Calculated properties

crystal, space group, method, remark, ΔH_mix relative to Cs2SrMgBi2 (P-4m2) and Cs2CaMgBi2 (P-4m2) [meV atom⁻¹]
ordered Cs2Sr0.5Ca0.5MgBi2, I-42m, MS1, doubtful: it includes the strain energy of another functional's geometry, 0.751